Simulation summary

CaFe₂Ge₂ (space group No. 12), (40-1) face by DFT (r2SCAN) => E_vac − EF 3.95 eV
Ga₂S₈V₅ (space group No. 1) by DFT (r2SCAN) => maximum local magnetic moment 1.91 μB, magnetization 0.00 T, magnitude of the spin polarization at the Fermi level 0.00 %, lowest energy among non-FM spin configurations, referenced to FM -68 meV per magnetic atom